Co2Pd2Fe (I4mm, tetragonal)
functional: r²SCAN
remark: doubtful: it relaxed to a cell whose proportions differ from the given one's by over 8%
calculated band-gap energy: 0.00 eV